Computed values

Task: estimate the PBEsol result for Si: silicon with 1 Al added and 3 Si removed, in charge state +1, structure 67ad53.
Answer: energy from the start -0.54 eV